MgSiO3 [P63/mmc], element: Si by r2SCAN-L -> mean shielding of ²⁹Si 420 ppm, spread of ²⁹Si's shielding between its sites 0 ppm